Simulation summary

amorphous mixed oxide of indium, gallium and zinc in the atomic proportions 3:1:1, In atom (bonded to 6 O; 2.61 Å from the defect) at interstitial H (charge -1; as a hydroxyl; nearest metals In at 2.5 Å, In at 2.6 Å, In at 2.7 Å, Zn at 2.8 Å and In at 2.8 Å)
functional: LAK on r²SCAN geometries
remark: such values missed their lab check, which had only other elements; a learned potential made the glass; metals trap two of the electrons, and in HSE06 such forms are almost never as stable as charge +1; includes a lasting rearrangement of the glass
¹¹⁵In NQCC (C_Q): 214 MHz

low-density non-crystalline InGaZnO<sub>4</sub> (mass density 5.53 g/cm³), O atom (bonded to 2 In and 3 Zn; 3.54 Å from the defect) at an O vacancy holding one H (charge -1; as H on metal; the missing O was bonded to 1 In, 1 Ga and 1 Zn; nearest metals Ga at 1.8 Å, Zn at 1.9 Å, In at 2.6 Å, Ga at 2.8 Å and Ga at 3.4 Å)
functional: DFT-r2SCAN
remark: not checked against measurements; a learned potential made the glass; metals trap two of the electrons, and in HSE06 such forms are almost never as stable as charge +1; without the cell's charged background, about 0.2 eV higher per unit of positive charge; with the core hole its sign may differ
O 1s XPS binding energy shift (initial-state approximation) referenced to the mean of all O sites in the defect-free film: 0.31 eV
defect-induced initial-state shift in the O 1s binding energy of the same atom: 0.10 eV

wurtzite GaN, defect pair of substitutional phosphorus on the nitrogen site and hydrogen in an interstitial position (P<sub>N</sub>–H<sub>i</sub>), charge +1, atom: N with 1 H at 1.02 Å and 3 Ga at 1.95 to 1.98 Å, 1.0 Å from the defect
functional: HSE06 ΔSCF on r²SCAN geometries
remark: such values missed their lab check
N 1s core-level shift (CLS) referenced to the ideal bulk crystal: 1.17 eV

CH3CH(CH3)NCCH2 adsorbed on Al/Ni-terminated NiAl(110)
functional: rev-vdW-DF2
ΔZPVE on adsorption: 0.04 eV
total net Bader charge summed over the adsorbate atoms: -1.31 e
work-function difference between the surface with and without the adsorbate, one adsorbate per 0.94 nm²: -0.72 eV
highest-frequency harmonic mode of the adsorbate: 3104 1/cm